Relaxed structures from a DFT study of these cases:
- O on N's site with added H near the interface of Si3N4 on the polar faces of Al0.25Ga0.75N
- O on N's site near the interface of Si3N4 on the polar faces of Al0.25Ga0.75N

They can include metastable forms and reference structures, such as a clean host or a free molecule. Learned potentials proposed many of the starting structures, and made any amorphous part.

A periodic cell (Al20Ga55H22N145OSi50, charge +2), relaxed in r2SCAN:
293
Lattice="11.4786 0 0 -0.4415 11.4701 0 -0.3003 -0.2072 23.7841" pbc="T T T"
H 7.266 10.313 0.022
N 10.193 1.198 0.476
N 0.038 6.628 0.547
N 9.172 4.405 0.684
N 6.987 1.979 0.788
N 3.829 2.713 0.836
N 0.746 3.519 0.841
N 6.086 5.026 0.768
N 2.122 8.894 0.839
N 10.557 9.676 0.822
N 4.3 11.078 0.778
N 8.3 7.367 0.925
N 5.24 8.04 0.908
N 1.632 0.413 0.956
N 3.096 5.802 0.966
N 7.463 10.42 1.007
Ga 8.741 2.492 1.226
Al 0.399 1.676 1.346
Ga 10.136 7.852 1.323
Al 9.245 10.966 1.301
Ga 6.53 0.275 1.412
Ga 3.358 0.892 1.427
Ga 5.683 3.188 1.387
Ga 2.573 4.089 1.449
Ga 10.948 4.869 1.394
Ga 7.83 5.566 1.437
Al 4.763 6.267 1.442
Ga 1.786 7.047 1.365
Al 0.835 10.182 1.403
Ga 6.981 8.63 1.534
Ga 3.898 9.329 1.485
N 8.786 2.506 3.249
N 9.224 10.93 3.232
N 0.352 1.747 3.27
N 10.962 4.838 3.317
N 10.097 7.835 3.303
N 0.854 10.067 3.325
N 6.523 0.199 3.368
N 3.488 0.947 3.382
N 5.657 3.315 3.354
N 2.572 4.046 3.404
N 7.821 5.54 3.369
N 4.824 6.324 3.372
N 1.73 7.106 3.38
N 3.892 9.314 3.418
N 6.944 8.607 3.452
Ga 1.682 0.439 3.897
Ga 10.092 1.236 3.927
Ga 6.992 2.006 3.911
Ga 0.805 3.506 3.948
Ga 9.195 4.274 3.931
Al 3.042 5.819 3.901
Ga 10.542 9.648 3.909
Ga 3.9 2.745 3.973
Al 6.081 5.047 3.961
Ga -0.032 6.597 3.97
Ga 8.319 7.333 3.954
Al 5.21 8.072 4
Al 2.135 8.851 3.983
Ga 7.45 10.431 3.951
Ga 4.341 11.137 4.019
N 2.997 5.833 5.843
N 1.69 0.445 5.888
N 10.094 1.214 5.893
N 6.983 1.948 5.895
N 3.892 2.739 5.924
N 0.775 3.528 5.915
N 9.244 4.285 5.894
N 6.101 5.033 5.854
N 8.327 7.349 5.922
N 5.187 8.12 5.89
N 2.162 8.844 5.896
N 10.531 9.637 5.895
N 7.419 10.448 5.916
N -0.037 6.546 5.965
N 4.367 11.12 5.98
Ga 10.102 7.858 6.42
Al 6.542 0.207 6.516
Ga 3.453 0.953 6.545
Ga 0.384 1.721 6.538
Ga 8.752 2.482 6.492
Ga 5.665 3.245 6.516
Ga 2.571 4.038 6.501
Al 10.972 4.768 6.484
Ga 7.864 5.535 6.47
Ga 4.772 6.31 6.499
Al 1.734 7.088 6.464
Ga 6.964 8.646 6.479
Al 3.893 9.362 6.507
Ga 0.835 10.135 6.529
Ga 9.2 10.91 6.524
N 6.536 0.205 8.429
N 8.752 2.487 8.446
N 10.976 4.755 8.399
N 7.831 5.543 8.419
N 1.72 7.087 8.372
N 6.948 8.623 8.436
N 3.921 9.321 8.406
N 3.421 0.988 8.517
N 0.415 1.68 8.523
N 5.63 3.273 8.482
N 2.612 3.997 8.476
N 4.828 6.308 8.47
O 10.102 7.879 8.456
N 0.84 10.162 8.523
N 9.206 10.891 8.489
Ga -0.009 6.505 8.911
Ga 9.182 4.286 9.011
Al 6.098 5.014 9.039
Ga 8.23 7.329 9.008
Al 5.214 8.083 9.019
Ga 10.082 1.234 9.101
Ga 6.972 1.987 9.085
Al 3.902 2.741 9.092
Ga 0.859 3.484 9.109
Ga 3.036 5.794 9.081
Ga 2.175 8.851 9.104
Ga 7.416 10.409 9.088
Ga 4.311 11.13 9.059
Al 1.728 0.444 9.16
Ga 10.576 9.792 9.23
H 0.406 7.712 10.627
N 9.214 4.334 10.936
N 6.144 4.99 10.934
N 0.004 6.792 10.882
N 8.332 7.386 10.897
N 5.207 8.082 10.907
N 10.069 1.3 11.045
N 3.91 2.748 10.994
N 2.992 5.811 11.033
N 7.428 10.413 11.047
N 4.261 11.04 11.001
N 1.682 0.435 11.079
N 7.045 1.981 11.056
N 0.835 3.5 11.114
N 2.173 8.773 11.088
N 10.552 9.758 11.21
Ga 6.457 0.172 11.599
Al 0.356 1.688 11.647
Al 8.783 2.578 11.574
Ga 5.672 3.218 11.64
Ga 10.963 4.768 11.563
Ga 7.855 5.619 11.588
Ga 4.816 6.263 11.559
Ga 6.96 8.609 11.57
Al 3.935 9.268 11.611
Ga 3.473 0.955 11.716
Ga 9.989 7.965 11.66
Ga 2.637 4.026 11.795
Al 1.809 7.027 11.78
Ga 9.106 11.054 11.787
Ga 0.964 10.122 11.908
H 0.239 1.51 13.221
H 3.642 1.1 13.282
N 6.097 0.03 13.428
N 8.962 2.959 13.372
N 10.813 5.231 13.421
N 6.978 8.282 13.444
N 8.082 5.781 13.487
N 5.013 6.117 13.452
N 9.983 7.832 13.515
N 1.403 7.159 13.574
N 4.056 8.704 13.555
N 5.578 3.147 13.725
N 2.956 4.294 13.654
N 9.034 0.002 13.797
N 1.564 9.837 13.82
H 6.55 3.402 13.94
H -0.002 4.562 13.874
Si 9.149 4.576 13.934
H 4.265 9.64 13.947
Si 8.38 7.421 14.034
Si -0.21 6.863 14.137
Si 5.484 7.627 14.054
Si 4.56 4.664 14.222
H 0.45 2.665 14.292
Si 2.391 8.366 14.349
H 9.335 10.983 14.362
Si 5.627 1.359 14.477
Si 6.965 11.194 14.492
Si 8.857 1.737 14.566
N 0.548 3.427 14.973
N 7.283 1.4 15.145
Si 2.176 3.914 15.124
Si 0.89 10.621 15.119
N 1.522 0.822 15.374
N 10.665 10.659 15.533
N 9.221 4.342 15.592
N 3.372 2.751 15.701
N 8.457 7.859 15.724
N 4.666 0.481 15.77
N 10.11 1.854 15.759
N 5.684 7.67 15.757
N 6.592 10.187 15.789
N 4.711 4.847 15.946
N -0.388 6.799 15.87
Si 10.629 3.472 16.028
N 2.807 8.058 16.016
Si 3.023 1.192 16.144
Si -0.101 0.816 16.151
H 9.04 5.12 16.214
N 1.952 5.27 16.241
Si 7.031 8.6 16.311
N 1.28 10.028 16.748
Si 4.539 3.355 16.846
Si 9.8 7.59 16.765
Si 4.371 7.94 16.764
Si 5.271 10.877 16.791
H 6.442 2.094 16.95
Si 0.504 5.759 17.016
Si 3.443 5.405 17.06
Si -0.373 10.204 17.158
N 4.241 9.59 17.387
N 11.082 4.216 17.469
Si 2.506 9.182 17.468
N 5.697 2.38 17.589
H 6.812 6.048 17.695
N 2.592 1.363 17.787
N 10.294 8.922 17.797
N -0.148 0.321 17.864
N 9.399 6.432 17.945
N 6.851 0.131 18.036
N 4.055 6.711 17.957
N 7.078 8.776 18.016
N 3.487 4.013 18.053
H 2.046 0.621 18.2
N 0.605 6.756 18.444
H 8.727 2.148 18.546
Si 7.926 5.994 18.656
Si 7.369 10.369 18.746
Si 2.67 2.74 18.798
Si 10.062 3.889 18.915
Si 5.908 1.284 19.022
N 9.646 2.211 18.977
N 8.356 4.43 19.201
Si 10.568 6.515 19.233
N 2.104 8.857 19.194
Si 10.358 0.689 19.284
N 8.977 10.676 19.363
Si 10.107 9.301 19.507
Si 6.499 8.129 19.583
Si 4.274 6.282 19.686
N 4.977 -0.063 19.815
N 1.299 3.032 19.828
Si 1.605 7.274 19.801
N 10.933 4.981 19.936
N 3.819 2.304 19.974
N 5.424 4.908 20.023
N 2.563 5.865 20.132
N 7.497 6.865 20.107
N 4.891 7.928 20.131
N 6.402 2.48 20.24
N 9.898 7.773 20.175
N 6.639 9.758 20.181
Si 7.11 4.049 20.3
N 2.139 0.324 20.363
Si 1.714 10.07 20.443
Si 1.129 4.658 20.476
N -0.031 9.892 20.459
Si 4.894 3.374 20.617
Si 3.772 0.744 20.653
Si 4.779 9.738 20.665
Si 1.125 1.599 20.911
N 10.985 0.939 21
H -0.391 10.706 20.975
Si 8.693 7.377 21.329
N 0.703 7.373 21.42
H 0.161 8.237 21.38
N 3.133 9.88 21.536
Si 7.259 10.097 21.779
N 8.363 0.287 22.013
N 7.345 4.327 22.04
N 0.775 4.832 22.191
N 9.546 6.032 22.223
N 8.207 8.75 22.187
H 7.554 0.839 22.322
N 4.069 0.945 22.334
N 4.502 3.652 22.272
N 5.528 10.148 22.27
Si 9.802 1.259 22.368
N 1.663 2.295 22.401
N 10.104 3.038 22.382
H 5.466 6.149 22.401
Si -0.164 6.243 22.5
Si 8.955 4.407 22.689
Si 5.76 4.756 22.795
Si 4.046 10.829 22.81
Si 3.418 2.415 22.897
Si 0.366 3.351 22.898
H 1.896 8.667 23.601
H 10.201 9.442 23.581
H 7.945 7.321 23.696
H 4.971 7.893 23.671

A periodic cell (Al20Ga55H22N145OSi50, charge +2), relaxed in r2SCAN:
293
Lattice="11.4786 0 0 -0.4415 11.4701 0 -0.3003 -0.2072 23.7841" pbc="T T T"
H 7.334 10.35 0.031
N 10.193 1.208 0.488
N 0.04 6.634 0.54
N 9.174 4.416 0.677
N 6.981 1.995 0.77
N 3.827 2.721 0.831
N 0.748 3.531 0.833
N 6.085 5.035 0.763
N 2.124 8.899 0.824
N 10.554 9.688 0.836
N 4.296 11.084 0.771
N 1.637 0.421 0.939
N 8.299 7.368 0.905
N 5.232 8.046 0.889
N 3.095 5.811 0.955
N 7.473 10.436 1.029
Ga 8.734 2.513 1.197
Al 0.413 1.691 1.322
Ga 10.135 7.848 1.295
Al 9.252 10.986 1.321
Ga 6.517 0.294 1.378
Ga 3.36 0.902 1.419
Ga 5.678 3.201 1.378
Ga 2.574 4.1 1.442
Ga 10.95 4.876 1.387
Ga 7.828 5.571 1.43
Al 4.761 6.273 1.434
Ga 1.786 7.054 1.358
Al 0.848 10.191 1.379
Ga 6.975 8.626 1.492
Ga 3.897 9.336 1.478
N 0.377 1.772 3.246
N 8.769 2.544 3.221
N 6.496 0.227 3.337
N 5.655 3.328 3.347
N 10.963 4.847 3.31
N 10.096 7.827 3.278
N 0.874 10.08 3.304
N 9.222 10.945 3.294
N 3.482 0.962 3.376
N 2.576 4.063 3.398
N 7.818 5.557 3.364
N 4.82 6.332 3.365
N 1.73 7.119 3.373
N 6.933 8.597 3.416
N 3.895 9.325 3.412
Ga 10.109 1.333 3.848
Ga 10.588 9.607 3.845
Ga 1.685 0.453 3.896
Ga 6.985 2.025 3.904
Ga 9.195 4.303 3.934
Al 3.041 5.832 3.904
Ga 8.32 7.343 3.949
Ga 7.366 10.419 3.863
Ga 3.899 2.76 3.973
Ga 0.814 3.532 3.952
Al 6.079 5.06 3.959
Ga -0.027 6.601 3.972
Al 5.202 8.074 3.995
Al 2.144 8.857 3.985
Ga 4.325 11.151 4.017
N 10.107 1.289 5.835
N 2.995 5.85 5.842
N 1.686 0.459 5.885
N 6.988 1.959 5.886
N 3.892 2.753 5.922
N 0.775 3.55 5.915
N 9.249 4.307 5.894
N 6.105 5.047 5.851
N 8.334 7.369 5.915
N 5.191 8.135 5.883
N 2.157 8.863 5.896
N 10.539 9.643 5.865
N 7.381 10.452 5.861
Ga 9.18 10.961 5.901
N -0.039 6.571 5.955
N 4.367 11.134 5.976
Al 6.535 0.228 6.522
Ga 0.401 1.748 6.55
Ga 8.743 2.515 6.503
Ga 5.664 3.261 6.523
Ga 2.573 4.056 6.515
Al 10.979 4.798 6.512
Ga 7.865 5.551 6.481
Ga 4.771 6.32 6.507
Al 1.729 7.103 6.483
Ga 10.104 7.863 6.458
Ga 6.965 8.642 6.488
Al 3.894 9.373 6.515
Ga 3.454 0.969 6.553
Ga 0.842 10.156 6.55
H 9.421 10.612 7.765
N 6.551 0.208 8.428
N 8.767 2.489 8.444
N 10.989 4.793 8.41
N 7.839 5.554 8.422
N 1.727 7.105 8.377
N 6.959 8.63 8.435
N 3.93 9.331 8.406
N 3.425 0.998 8.518
N 0.419 1.693 8.519
N 5.64 3.279 8.482
N 2.615 4.006 8.479
N 4.834 6.315 8.468
O 10.117 7.916 8.47
N 0.842 10.174 8.533
N 9.239 10.855 8.731
Ga 9.202 4.303 9.038
Ga 0.027 6.54 9.047
Ga 8.248 7.334 9.037
Al 5.217 8.086 9.032
Ga 10.107 1.276 9.143
Ga 6.982 1.996 9.101
Al 3.906 2.756 9.105
Ga 0.857 3.51 9.142
Al 6.105 5.024 9.053
Ga 3.037 5.807 9.096
Ga 2.183 8.854 9.133
Ga 7.376 10.394 9.145
Ga 4.312 11.136 9.073
Al 1.733 0.459 9.18
Ga 10.67 9.726 9.383
N 6.137 5.002 10.94
N -0.018 6.648 10.94
N 8.366 7.388 10.914
N 5.223 8.087 10.912
N 3.909 2.764 10.999
N 9.2 4.31 10.95
N 2.968 5.842 11.035
N 4.27 11.05 11.007
N 1.685 0.444 11.091
N 10.072 1.291 11.07
N 7.045 1.981 11.063
N 0.823 3.491 11.131
N 2.192 8.807 11.088
N 7.429 10.411 11.081
N 10.583 9.742 11.303
Ga 10.971 4.856 11.546
Ga 6.459 0.177 11.619
Al 8.787 2.579 11.597
Ga 5.672 3.228 11.647
Ga 7.864 5.613 11.598
Ga 4.789 6.271 11.568
Ga 6.985 8.593 11.591
Al 3.945 9.268 11.624
Ga 3.477 0.971 11.721
Al 0.361 1.701 11.675
Al 1.682 7.072 11.692
Ga 10.105 7.881 11.651
Ga 2.614 4.055 11.797
Ga 9.12 11.037 11.828
Ga 0.989 10.122 11.938
H 0.238 1.484 13.244
H 3.659 1.107 13.288
N 6.097 0.025 13.441
N 8.951 2.944 13.393
N 10.805 5.198 13.457
N 8.083 5.765 13.498
N 5.015 6.108 13.456
N 9.995 7.806 13.52
N 6.987 8.27 13.457
N 1.396 7.157 13.551
N 4.068 8.693 13.56
N 5.584 3.142 13.732
N 2.958 4.28 13.661
N 9.035 -0.009 13.816
N 1.592 9.835 13.832
H 6.556 3.399 13.946
H -0.008 4.527 13.884
Si 9.156 4.563 13.948
Si 8.397 7.407 14.032
H 4.269 9.624 13.965
Si -0.203 6.835 14.141
Si 5.493 7.614 14.058
Si 4.56 4.657 14.224
H 0.455 2.644 14.312
Si 2.394 8.339 14.333
H 9.334 10.972 14.384
Si 5.627 1.355 14.485
Si 6.964 11.186 14.503
Si 8.852 1.729 14.585
N 0.557 3.395 15.005
Si 2.18 3.901 15.13
Si 0.904 10.608 15.125
N 7.279 1.388 15.163
N 1.533 0.81 15.382
N 10.675 10.65 15.534
N 9.21 4.32 15.612
N 3.382 2.743 15.709
N 8.466 7.852 15.727
N 4.669 0.471 15.781
N 10.109 1.839 15.776
N 5.692 7.655 15.763
N 6.593 10.175 15.796
N -0.378 6.789 15.881
Si 10.627 3.46 16.041
N 4.715 4.842 15.95
N 2.813 8.045 16.012
Si -0.091 0.809 16.149
Si 3.031 1.184 16.151
H 9.04 5.106 16.226
N 1.955 5.258 16.249
Si 7.038 8.588 16.311
Si 9.809 7.582 16.764
Si 4.375 7.93 16.76
N 1.286 10.019 16.755
Si 5.273 10.865 16.793
H 6.444 2.084 16.948
Si 4.547 3.351 16.85
Si 0.507 5.75 17.02
Si 3.446 5.399 17.06
Si -0.366 10.196 17.158
N 4.246 9.577 17.392
N 11.083 4.21 17.48
Si 2.511 9.167 17.465
N 5.705 2.375 17.594
H 6.811 6.047 17.703
N 2.596 1.357 17.795
N 10.299 8.916 17.801
N -0.141 0.314 17.867
N 6.856 0.122 18.039
N 9.401 6.431 17.951
N 4.057 6.705 17.96
N 7.084 8.768 18.019
N 3.495 4.009 18.059
H 2.038 0.621 18.199
H 8.745 2.142 18.51
N 0.609 6.748 18.452
Si 7.929 5.992 18.659
Si 7.374 10.361 18.745
Si 2.67 2.738 18.797
Si 10.064 3.887 18.918
Si 5.92 1.278 19.02
N 9.644 2.206 18.982
N 8.357 4.428 19.205
Si 10.569 6.513 19.235
N 2.109 8.852 19.197
Si 10.36 0.684 19.277
N 8.979 10.671 19.367
Si 10.112 9.298 19.505
Si 6.5 8.125 19.581
Si 4.275 6.28 19.684
N 4.979 -0.062 19.817
N 1.296 3.03 19.826
Si 1.609 7.271 19.801
N 10.93 4.98 19.944
N 3.808 2.309 19.986
N 5.427 4.906 20.028
N 2.567 5.861 20.137
N 7.499 6.864 20.113
N 4.893 7.926 20.134
N 6.4 2.477 20.244
N 9.902 7.773 20.18
N 6.639 9.754 20.182
Si 7.11 4.046 20.297
N 2.141 0.321 20.367
Si 1.716 10.067 20.439
Si 1.13 4.658 20.47
N -0.028 9.89 20.462
Si 4.894 3.373 20.615
Si 3.773 0.747 20.65
Si 4.781 9.736 20.662
Si 1.126 1.599 20.907
N 10.986 0.939 21
H -0.388 10.703 20.977
Si 8.694 7.381 21.327
N 0.709 7.376 21.424
H 0.168 8.241 21.38
N 3.135 9.876 21.537
Si 7.257 10.095 21.777
N 8.365 0.286 22.018
N 7.346 4.328 22.039
N 0.779 4.835 22.187
N 9.547 6.037 22.224
N 8.209 8.752 22.195
H 7.552 0.848 22.299
N 4.068 0.946 22.333
N 4.504 3.655 22.272
N 5.53 10.149 22.273
Si 9.804 1.262 22.354
N 1.661 2.297 22.399
N 10.103 3.04 22.382
H 5.469 6.156 22.396
Si -0.161 6.247 22.491
Si 8.956 4.414 22.68
Si 5.761 4.762 22.785
Si 4.043 10.829 22.801
Si 3.418 2.419 22.889
Si 0.368 3.357 22.889
H 1.906 8.664 23.586
H 10.179 9.47 23.595
H 7.947 7.313 23.675
H 4.947 7.894 23.651

A periodic cell (Al20Ga55H22N145OSi50, charge +2), relaxed in r2SCAN:
293
Lattice="11.4786 0 0 -0.4415 11.4701 0 -0.3003 -0.2072 23.7841" pbc="T T T"
H 7.263 10.323 0.026
N 10.193 1.205 0.48
N 0.039 6.634 0.549
N 9.173 4.411 0.688
N 6.988 1.987 0.794
N 3.83 2.72 0.838
N 0.746 3.525 0.844
N 6.087 5.032 0.771
N 2.122 8.903 0.84
N 10.558 9.684 0.825
N 4.301 11.085 0.78
N 8.301 7.374 0.929
N 5.241 8.047 0.914
N 1.632 0.423 0.96
N 3.097 5.808 0.966
N 7.463 10.427 1.011
Ga 8.741 2.501 1.233
Ga 10.137 7.86 1.327
Al 9.245 10.975 1.304
Ga 6.53 0.284 1.416
Ga 3.359 0.899 1.431
Al 0.398 1.685 1.353
Ga 5.683 3.195 1.392
Ga 10.949 4.875 1.397
Ga 7.831 5.574 1.442
Al 4.763 6.274 1.446
Ga 1.787 7.055 1.366
Al 0.836 10.192 1.406
Ga 2.573 4.097 1.453
Ga 6.983 8.638 1.539
Ga 3.898 9.336 1.487
N 9.224 10.944 3.234
N 0.35 1.761 3.276
N 8.785 2.52 3.257
N 10.959 4.849 3.318
N 10.097 7.847 3.307
N 0.855 10.081 3.326
N 6.522 0.213 3.371
N 3.487 0.96 3.385
N 5.656 3.327 3.36
N 2.569 4.058 3.409
N 7.821 5.552 3.377
N 4.822 6.334 3.375
N 1.73 7.119 3.377
N 3.891 9.326 3.419
N 6.944 8.619 3.459
Ga 1.68 0.453 3.9
Ga 10.091 1.25 3.935
Ga 6.991 2.02 3.917
Ga 9.197 4.288 3.942
Al 3.038 5.832 3.906
Ga 10.543 9.662 3.91
Ga 3.897 2.758 3.978
Ga 0.8 3.522 3.959
Al 6.08 5.06 3.966
Ga -0.031 6.608 3.971
Ga 8.321 7.346 3.961
Al 5.206 8.083 4.001
Al 2.133 8.863 3.985
Ga 7.45 10.446 3.951
Ga 4.339 11.149 4.022
N 2.991 5.849 5.848
N 1.686 0.467 5.889
N 10.09 1.233 5.901
N 6.982 1.965 5.902
N 3.886 2.757 5.93
N 0.764 3.552 5.927
N 9.243 4.305 5.908
N 6.099 5.048 5.863
N 8.33 7.368 5.937
N 5.181 8.134 5.89
N 2.158 8.86 5.897
N 10.532 9.659 5.891
N 7.419 10.469 5.915
N -0.036 6.561 5.956
N 4.365 11.135 5.984
Ga 10.12 7.876 6.418
Al 6.54 0.224 6.519
Ga 3.449 0.969 6.545
Ga 0.38 1.744 6.546
Ga 8.75 2.502 6.504
Ga 5.659 3.258 6.52
Ga 2.561 4.056 6.508
Al 10.969 4.799 6.516
Ga 7.861 5.549 6.476
Ga 4.764 6.324 6.501
Al 1.724 7.105 6.474
Ga 6.954 8.67 6.464
Al 3.886 9.377 6.511
Ga 0.836 10.156 6.53
Ga 9.201 10.926 6.527
N 6.535 0.222 8.434
N 10.962 4.808 8.43
N 7.821 5.578 8.44
N 1.715 7.112 8.374
O 10.117 7.924 8.434
N 6.934 8.655 8.425
N 3.917 9.335 8.408
N 3.42 1.004 8.516
N 0.408 1.706 8.53
N 8.746 2.514 8.461
N 5.623 3.288 8.49
N 2.595 4.014 8.481
N 4.819 6.321 8.474
N 0.844 10.193 8.519
N 9.208 10.908 8.494
Ga 8.253 7.389 8.907
Ga 9.173 4.315 9.036
Al 6.085 5.032 9.034
Ga 0.011 6.564 9.031
Al 5.207 8.095 9.014
Ga 10.079 1.252 9.104
Ga 6.966 2.002 9.09
Al 3.884 2.759 9.088
Ga 0.835 3.516 9.133
Ga 3.017 5.813 9.081
Ga 2.161 8.869 9.115
Ga 7.418 10.429 9.087
Ga 4.306 11.142 9.059
Al 1.725 0.471 9.162
Ga 10.591 9.813 9.231
N 8.483 7.523 10.811
N 6.043 4.961 10.94
H 8.764 6.548 10.928
N -0.036 6.669 10.936
N 5.223 8.073 10.905
N 10.062 1.3 11.049
N 3.859 2.755 10.991
N 9.141 4.337 10.977
N 2.939 5.842 11.03
N 4.266 11.045 11.001
N 1.688 0.468 11.084
N 7.03 1.973 11.069
N 0.786 3.512 11.133
N 2.186 8.812 11.079
N 7.443 10.387 11.05
N 10.596 9.824 11.215
Ga 10.949 4.881 11.55
Ga 6.463 0.15 11.601
Al 8.783 2.554 11.59
Ga 5.6 3.151 11.646
Ga 4.734 6.28 11.568
Ga 6.968 8.589 11.572
Al 3.938 9.268 11.609
Ga 3.467 0.96 11.714
Al 0.347 1.711 11.657
Al 1.672 7.083 11.68
Ga 10.216 8.013 11.651
Ga 2.58 4.058 11.794
Ga 7.644 5.276 11.81
Ga 9.119 11.05 11.795
Ga 0.997 10.156 11.897
H 0.219 1.493 13.228
H 3.7 1.107 13.283
N 6.1 0 13.428
N 8.947 2.953 13.391
N 5.033 6.091 13.444
N 6.991 8.243 13.425
N 10.812 5.205 13.467
N 8.101 5.758 13.538
N 1.394 7.164 13.542
N 10.001 7.813 13.498
N 4.071 8.683 13.546
N 5.564 3.125 13.721
N 2.946 4.283 13.656
N 9.034 -0.005 13.805
N 1.589 9.84 13.814
H 6.539 3.363 13.942
H 0.009 4.536 13.887
H 4.28 9.614 13.948
Si 9.197 4.554 13.98
Si 8.406 7.429 14.024
Si -0.196 6.844 14.143
Si 5.491 7.605 14.051
Si 4.548 4.647 14.221
H 0.451 2.639 14.312
Si 2.394 8.348 14.324
H 9.337 10.976 14.367
Si 5.603 1.328 14.469
Si 6.965 11.185 14.496
Si 8.846 1.725 14.583
N 0.552 3.392 15.004
N 7.267 1.387 15.143
Si 2.175 3.898 15.131
Si 0.902 10.605 15.116
N 1.527 0.807 15.375
N 10.674 10.641 15.53
N 9.217 4.311 15.634
N 3.378 2.737 15.702
N 8.471 7.86 15.716
N 4.66 0.459 15.773
N 10.106 1.832 15.77
N 5.697 7.654 15.752
N 6.595 10.172 15.788
N 4.711 4.836 15.942
N -0.381 6.791 15.877
N 2.816 8.045 15.999
Si -0.096 0.798 16.147
Si 3.022 1.18 16.149
Si 10.636 3.446 16.058
N 1.953 5.259 16.244
H 9.054 5.098 16.251
Si 7.04 8.588 16.312
N 1.289 10.014 16.746
Si 4.542 3.345 16.847
Si 9.809 7.585 16.767
Si 4.376 7.926 16.752
Si 5.273 10.861 16.792
H 6.439 2.078 16.943
Si 0.508 5.75 17.023
Si 3.444 5.396 17.059
Si -0.363 10.191 17.158
N 4.248 9.571 17.385
N -0.386 4.207 17.487
Si 2.513 9.164 17.464
N 5.699 2.368 17.586
H 6.817 6.039 17.698
N 2.59 1.358 17.791
N 10.299 8.914 17.8
N -0.142 0.31 17.863
N 9.402 6.426 17.946
N 6.852 0.12 18.035
N 4.059 6.703 17.953
N 7.086 8.766 18.016
N 3.491 4.005 18.052
H 2.042 0.618 18.204
N 0.609 6.75 18.448
H 8.732 2.144 18.552
Si 7.93 5.987 18.66
Si 7.373 10.361 18.746
Si 2.671 2.735 18.801
Si 10.068 3.884 18.928
Si 5.912 1.278 19.021
N 9.653 2.205 18.978
N 8.362 4.425 19.208
Si 10.571 6.511 19.236
N 2.109 8.851 19.194
Si 10.364 0.682 19.284
N 8.98 10.671 19.364
Si 10.11 9.296 19.508
Si 6.502 8.123 19.584
Si 4.277 6.278 19.685
N 4.978 -0.066 19.815
N 1.301 3.03 19.833
Si 1.609 7.27 19.805
N 10.936 4.981 19.945
N 3.821 2.301 19.975
N 5.427 4.903 20.022
N 2.568 5.861 20.134
N 7.5 6.861 20.11
N 4.893 7.924 20.13
N 6.405 2.476 20.239
N 9.899 7.77 20.178
N 6.642 9.753 20.181
Si 7.113 4.044 20.304
N 2.141 0.322 20.366
Si 1.718 10.067 20.442
Si 1.133 4.656 20.481
N -0.027 9.889 20.458
Si 4.897 3.371 20.617
Si 3.775 0.742 20.655
Si 4.781 9.735 20.666
Si 1.127 1.597 20.916
N 10.987 0.936 21.003
H -0.387 10.701 20.977
Si 8.695 7.374 21.333
N 0.707 7.372 21.422
H 0.166 8.237 21.381
N 3.137 9.879 21.537
Si 7.262 10.094 21.781
N 8.366 0.285 22.017
N 7.346 4.325 22.043
N 0.779 4.833 22.195
N 9.548 6.032 22.226
N 8.208 8.747 22.189
H 7.557 0.837 22.326
N 4.071 0.946 22.335
N 4.505 3.652 22.273
N 5.531 10.148 22.27
Si 9.804 1.26 22.372
N 1.665 2.296 22.405
N 10.106 3.039 22.384
H 5.471 6.15 22.399
Si -0.162 6.244 22.504
Si 8.957 4.408 22.692
Si 5.762 4.758 22.797
Si 4.048 10.831 22.812
Si 3.421 2.417 22.899
Si 0.368 3.352 22.901
H 1.896 8.676 23.602
H 10.202 9.449 23.584
H 7.946 7.329 23.701
H 4.973 7.899 23.676
